Calculated properties

Within rev-vdW-DF2, the reaction NbBr* → Nb* + Br* on Si-terminated NbSi2(10-12) is found to have a Nb-Br bond length in the transition state (breaking bond) of 3.50 Å, a rigid-slab imaginary frequency at the first-order saddle point, given as a positive number of 78 cm^-1, a q_ads(TS), net Bader charge of 0.16 e and a ZPVE correction to the forward barrier height of -0.01 eV.